| compound | system | theory | remark | result |
|---|---|---|---|---|
| a shorted capacitor of polar (Pca21) Hf0.5Zr0.5O2 (001) between Rh(111) electrodes | 8 cation planes thick, ordered alloy, fcc Rh strained to fit the film, abrupt single-domain model, polarization counted from cubic fluorite | TASK on r2SCAN+rVV10 geometries | not checked against measurements; the electrode is strained by up to 5.4% | out-of-plane electric field in the film (negative if it opposes the polarization) 3.5 MV/cm |
| single Si atom adsorbed on Nb(110) | - | transition-state theory on PBEsol with r2SCAN+rVV10's prefactor | the same calculation in r2SCAN+rVV10 missed its lab check on barriers | rate per path of hopping in the easiest direction (25 °C) 3500 s⁻¹; rate per path of hopping in the easiest direction (100 °C) 240000 s⁻¹; rate per path of hopping in the easiest direction (250 °C) 3e+07 s⁻¹; rate per path of hopping in the easiest direction (400 °C) 4.4e+08 s⁻¹ |
| MoH2Cp2 adsorbed on Mo(111) | - | detailed balance with unit sticking on RPBE//rev-vdW-DF2 | the same calculation in rev-vdW-DF2 missed its lab check on binding energies; an adsorbate's ring lies on the surface, and has nearly left its metal; some starts fell apart, so it may be short-lived | log10 of the desorption rate constant in s⁻¹ (200 °C) -13.1; log10 of the desorption rate constant in s⁻¹ (300 °C) -7.7; log10 of the desorption rate constant in s⁻¹ (400 °C) -4.0 |
| a 2-atom Re cluster on bare θ-TaN(0001), ending in Ta | lowest form found, unreacted with the surface | r2SCAN+rVV10 | this method missed its lab check; the program warned about an electronic state; the slab's magnetism may be an artefact | binding energy per atom against isolated adatoms (positive if bound) -0.04 eV; energy to detach one atom as an isolated adatom -0.09 eV; energy per atom relative to the bulk metal 1.06 eV; binding energy per atom against free atoms (positive if bound) 6.90 eV |
| ferroelectric orthorhombic hafnium oxide | (La_{Hf} + La_{Hf}) complex, charge -1, spin 1/2, about C1 symmetry, nucleus: La with 8 O at 2.21 to 3.02 Å, part of the defect, 4.72 Å from the atom with the most spin | DD-PBE0 on HSE06 geometries | this charge is never the stable one; the defect's images may have set the spin's place; the electron may be partly the host's own; the isotropic part lacks core polarization | isotropic ¹³⁹La hyperfine coupling a 27.7 MHz; axial ¹³⁹La hyperfine coupling b (A∥ = a + 2b) 16.4 MHz |
| 3C-silicon carbide | point defect Mn_{Si}, 3C polytype, charge +1, spin 1, about Td symmetry, nucleus: C with 3 Si at 1.91 Å and 1 Mn at 1.92 Å, 1.92 Å from the atom with the most spin, mean of 4 alike | PBEsol on HSE06 geometries | may be spin-contaminated | isotropic ¹³C hyperfine coupling a -14.1 MHz; axial ¹³C hyperfine coupling b (A∥ = a + 2b) -1.55 MHz; net spin on the atom (in its Voronoi cell) -0.038 electrons |
| amorphous In2O3 (a-In2O3) | O atom (bonded to 5 In; 2.77 Å from the defect) at interstitial H (charge -1; as H on metal; nearest metals In at 1.8 Å, In at 2.0 Å, In at 2.9 Å, In at 3.1 Å and In at 3.1 Å) | DFT-r2SCAN | not checked against measurements; a learned potential made the glass; usually not the lowest form at this charge; includes a lasting rearrangement of the glass; without the cell's charged background, about 0.2 eV higher per unit of positive charge; with the core hole its sign may differ | initial-state O 1s binding-energy shift (relative to its element's mean in the defect-free film) 0.07 eV; initial-state O 1s binding-energy shift (relative to the same atom without the defect) 0.15 eV |
| HBr/hexagonal La2O3(0001) at 1.7 HBr nm⁻², from the clean surface | 1.20 nm² supercell | RPBE//r2SCAN+rVV10 | - | shift of the vacuum level from the unmodified surface (against the potential deep in the slab) 0.60 eV |
| F-terminated m-HfO2(-111) (18.3 F nm⁻²) | reaction Hf(CF3COO)* + 3 F* → Hf vacancy + HfF3(CF3COO)(g) at a top Hf atom (originally bonded to 6 F; already out on the surface, 6.3 Å from its lattice site), surface: rebuilt, cell area: 1.31 nm² | rev-vdW-DF2//r2SCAN+rVV10 | not checked against measurements; the surface has many rebuilt forms, and lower ones may exist; the surface is metastable, as it has a lower form | desorption energy of the etch product 2.46 eV |
| a bilayer of ZrSSe (S-Zr-Se from the bottom) on SnSe2 in AbC AcB stacking | sites lettered from the bottom, anions in capitals, strained to a common lattice | HSE06-D3(BJ) on r2SCAN+rVV10 geometries | not checked against measurements | electrostatic potential step (vacuum above minus below) -85.6 mV |
| Si0.5Ge0.5(100)-2×1 passivated with one hydrogen atom per dimer atom | one impact of a neutral 25 eV Ar atom, incidence normal to the surface, impact site 0.1 Å from the uppermost Si atom, passing 0.50 Å from H sitting 1.4 Å above the top and 0.10 Å from Si sitting at the top, target at 0 K, depths relative to the host's topmost atom, positive down | r2SCAN molecular dynamics | one trajectory, not a mean | kinetic energy of the slab (at 446.6 fs) 5.43 eV |
| a CuInP2S6-type monolayer of CuInP2Se6 | at +4% biaxial strain, in a form with no polar shift, on the polar form's lattice | HSE06 on r2SCAN+rVV10 geometries | not checked against measurements | energy relative to the polar form 219.55 meV per 10-atom cell |
| (2×1) Si(001) with H termination everywhere else | band of the Si-Cl stretch of Cl bonded to Si (one mode per cell) at the reacting site before the step Cl* + H* → HCl(g) (with one atom from each of two neighbouring top atoms that aren't dimerised (SiH-Cl and GeH-H); each site atom also has an outer H), 2.4 nm² surface cell | DFT-PBEsol | not checked against measurements | infrared intensity (per cell, field normal to the surface) 21 km/mol |
| BCl(NH2)2 + NH3 → B(NH2)3 + HCl (gas-phase protonolysis) | - | ωB97X-D3(BJ) | - | B-Cl distance (reacting bond in the first reactant) 1.79 Å; B-Cl Mayer bond order (reacting bond in the first reactant) 1.17; Hirshfeld charge on the B in the first reactant 0.19 e; H-N distance (reacting bond in the second reactant) 1.01 Å; H-N Mayer bond order (reacting bond in the second reactant) 1.00 |
| Br2-induced oxidation in water of the In–P linkage in an In(OH)2(H2O)–PH2 cluster representing InP | 3 additional explicit water molecules, 1 M etchant, stepwise oxidation, alternative to the lowest pathway found | ωB97M-V/C-PCM//B3LYP-D4 | this method missed its lab check; rough, as a constrained structure stands in for a saddle; the metal has fewer neighbors than in many solids, so may react far more easily than its film; the metal may hold too few waters; ωB97M-V's barriers on metals are below measured ones | Gibbs energy barrier at 25 °C (largest rise from the reactants or any minimum reached first) 14.5 kJ/mol |
| sublimation In2(tBu)4(C2H6NO)2(s) → In2(tBu)4(C2H6NO)2(g) (C2H6NO has SMILES CN(C)[O-]) | molecular crystal, space group P-1, Z = 2 in the primitive cell, hypothetical structure based on the Ga analogue | rev-vdW-DF2 | this method missed its lab check on differences between like compounds; the real compound may be bridged, and far less volatile; this functional's sublimation energies depend on the pseudopotentials | static sublimation energy (no vibrations) 142.9 kJ/mol; sublimation enthalpy at 298 K (estimated as the static energy minus 2RT) 137.9 kJ/mol; energy to separate the crystal into unrelaxed molecules 146.0 kJ/mol; energy change of a free molecule on relaxing from its shape in the crystal -3.1 kJ/mol |
| β-silicon nitride | point defect Pd_{Si}, charge 0, spin 1, about C1 symmetry, nucleus: Si with 4 N at 1.68 to 1.74 Å, 3.07 Å from the atom with the most spin | DD-PBE0 on HSE06 geometries | the ground state is unsure; the isotropic part lacks core polarization | isotropic ²⁹Si hyperfine coupling a 2.57 MHz; axial ²⁹Si hyperfine coupling b (A∥ = a + 2b) -0.54 MHz |
| surface reaction Ir(CH2CHCH2)3_ads → Ir(CH2CHCH2)2(CH2CHCH)_ads + H_ads on Ir(211) with 2.2 × 10¹⁴ cm⁻² of preadsorbed CH2CHCH2 | supercell area of 1.82 nm² | optB88-vdW//rev-vdW-DF2 | the same calculation in rev-vdW-DF2 missed its lab check on clean surfaces' barriers | activation barrier from the adsorbed reactant 0.24 eV; energy of the transition state relative to the gas-phase reactant -2.24 eV; energy of the transition state less that on the clean surface, both relative to the gas 2.91 eV |
| P63mc phase of GaN incorporating 1.2×10²¹ Sb atoms per cm³ in place of 2.78% of its N atoms | periodically repeated neutral dopants, lattice constants fixed at the undoped r2SCAN values, no SOC | HSE06 on r2SCAN geometries | not checked against measurements | dopant scattering potential for electrons (rms matrix element times cell volume, between states 0.61 Å⁻¹ apart and 1.21 eV from the band edge) 70 eV Å³ |
| C-type scandium oxide | (H_{i} + V_{O}) complex, charge -1, atom: O with 4 Sc at 2.02 to 2.12 Å, 2.3 Å from the defect | DFT-r2SCAN | leaves out electrons in basins with no nucleus | Bader charge of O (ground state) -1.36 e; change in the Bader charge of O (from the perfect crystal) 0.02 e |
| Bi atom dissolved interstitially in amorphous NbN | largest-void insertion with ionic relaxation, mean of the per-site values | RPBE on r2SCAN geometries | the same calculation in r2SCAN missed its lab check; a learned potential made the glass; a lower path may be missing; the glass settled further at some sites; other atoms move most in some hops; single hops understate the barrier to diffusion | barrier of the easiest single hop 2.79 eV; solution energy at the easiest hop's saddle (against bulk Bi) 5.42 eV |
| Ge(110):H with one H on every top-layer Ge atom, after uptake of 2.2 HCl per nm² | reaction HCl(g) → HCl(surface, split or whole), 1.36 nm² supercell | r2SCAN+rVV10 | this method missed its lab check on metals; a rebuilt layer, which a real surface needn't reach | mean reaction energy (from zero up to this coverage) -0.34 eV; mean reaction energy (from 1.5 per nm² up to this coverage) -0.42 eV |
| a shorted capacitor of wurtzite Al0.67Sc0.33N (0001) between Mo(110) electrodes | 8 cation planes thick, ordered alloy with zigzag chains of the rarer cation, bcc Mo strained to fit the film, abrupt single-domain model, with Ru in place of the metal of the electrode's first plane at its top interface, at the top electrode | PBEsol with a finer k-mesh on r2SCAN+rVV10 geometries | the same calculation in r2SCAN+rVV10 missed its lab check; an electrode reconstructed; includes any change in the interface's bonding | change in the electron barrier on polarization switching (pointing away from the electrode minus toward it) 0.21 eV |
| gas-phase dissociation YCl3(NCMe)⁻ (rearranged) → YCl2(NCMe) + Cl⁻ | NCMe: acetonitrile | ωB97M-V//ωB97X-D3(BJ) | not checked against measurements | dissociation energy at 0 K 3.09 eV |